crystal & symmetry & method & B0 [GPa] \\
\hline
Pd4Au3In2 & C2/m, #12 & DFT (PBEsol) & 165 \\